DFT results

Crystal; Space group; Functional; Result
Sc2FeCo3; P63/mmc; PBEsol; B_0 144 GPa
MgLaSn; Fmmm; PET-OMat-S (machine-learned potential); volume per atom 29.1 Å³/atom